With vdW-DF-C09, we obtain for monoclinic ordered Mg$_{0.125}$Zn$_{0.875}$O (space group Cm) (-1.6% (100) biaxial strain) a m$_{h}$* (harmonic average over directions) of 0.669 m_e.
Calculations on cubic O$_{4}$PbSr$_{3}$ (space group Pm$\bar{3}$m) with r2SCAN yield an incompressibility of 96 GPa.
With r2SCAN, we obtain for trigonal BCaNO$_{5}$ (space group P3$_{1}$21) an average electron effective mass of 1.55 m_e.
Calculations on tetragonal GeN$_{4}$Y$_{2}$Zn (space group I$\bar{4}$2m) with PET-OMat-S (machine-learned potential) yield a second-order elastic constant C$_{44}$ of 27.24 GPa, a ν$_{H}$ of 0.379, a polycrystalline longitudinal sound velocity of 5.440 km/s, a transverse elastic wave velocity in the polycrystal of 2.400 km/s and a θ$_{D}$^el of 326.6 K.
Calculations on monoclinic ordered Be$_{2}$MgSe$_{0.5}$Te$_{2.5}$ (space group Cm) (pressurized to 2 GPa) with r2SCAN yield a unit-cell edge length a of 13.57 Å, a unit cell dimension b of 4.064 Å, a c-axis lattice parameter of 11.69 Å, a crystallographic density D$_{x}$ of 4.585 g/cm^3, a mean NN distance of 2.412 Å and a min. Te–1NN distance of 2.384 Å.
Calculations on infinite-layer LaNiO$_{2}$ with HISS (remark: doubtful) yield a second-order elastic constant C$_{44}$ of 38.84 GPa, a maximum site-projected spin moment of 0.999 μ_B, a ν$_{H}$ of 0.311, a polycrystalline longitudinal sound velocity of 5.916 km/s, a transverse elastic wave velocity in the polycrystal of 3.100 km/s and a θ$_{D}$^el of 437.6 K.
Calculations on orthorhombic AgSe$_{3}$SrY (space group Cmcm) with MACE-MPA-0 (machine-learned potential) yield a heat of formation of -1.5 eV atom⁻¹.
With r2SCAN, we obtain for tetragonal Al$_{2}$BeN$_{4}$Si (space group I$\bar{4}$2m) (remark: doubtful) a m$_{h}$* (harmonic average over directions) of 0.727 m_e.
Calculations on Al5Cd (space group Pmma) with PET-OMat-S (machine-learned potential) yield a lowest optical-branch frequency at the BZ center (negative for an imaginary mode) of -25.54 cm⁻¹.
With PBEsol, we obtain for trigonal ordered PbCdS$_{1.75}$Se$_{0.25}$ (space group P3m1) a computed smallest direct gap of 0.915 eV.
Calculations on tetragonal AlMn$_{2}$V$_{3}$ (space group P4/mmm) with HSE06 (remark: without LO-TO splitting) yield a highest phonon wavenumber at q = 0 (without LO–TO splitting) of 369 cm⁻¹.
Calculations on orthorhombic IrO$_{8}$SbTl$_{2}$ (space group Cmmm) with MACE-MPA-0 (machine-learned potential) yield an incompressibility of 113 GPa.
Calculations on FeIn5 (space group I4/mcm) with HSE06 yield a DOS within ~0.4 eV of E$_{F}$ of 0.374 states/eV per atom, a spin polarisation near the Fermi level of -14.01 % and a maximum site-projected spin moment of 3.122 μ_B.
With PET-OMAD-S (machine-learned potential), we obtain for ZnPbHg6S8 (space group Pm) a lowest optical-branch frequency at the BZ center (negative for an imaginary mode) of 16.67 cm⁻¹.
Calculations on monoclinic Cu$_{2}$GeHgS$_{2}$SeTe (space group Cm) (at the lattice parameters of Cu$_{2}$HgSiSeS$_{2}$Te) with r2SCAN yield a Voigt–Reuss–Hill shear modulus of 22.98 GPa, an isotropic Young's modulus in the Voigt–Reuss–Hill (VRH) scheme of 62.34 GPa, a ν$_{H}$ of 0.356, a polycrystalline longitudinal sound velocity of 4.051 km/s and a transverse elastic wave velocity in the polycrystal of 1.913 km/s.
With r2SCAN, we obtain for orthorhombic Si$_{6}$V$_{2}$W (space group C222) (-1% uniaxial deformation along [001]) a DOS within ~0.2 eV of E$_{F}$ of 0.395 states/eV per atom, an E$_{strained}$ − E$_{unstrained}$ of 1.606 meV per atom and a tension-positive uniaxial stress of -4.518 GPa.